gas-phase dissociation CuCl(NCMe)⁺ → Cu(NCMe) + Cl⁺, NCMe: acetonitrile by ωB97M-V//ωB97X-D3(BJ) (remark: not checked against measurements; unsure, as CCSD(T) disagrees; the double hybrid and the other functionals disagree) => E_diss at 0 K 9.39 eV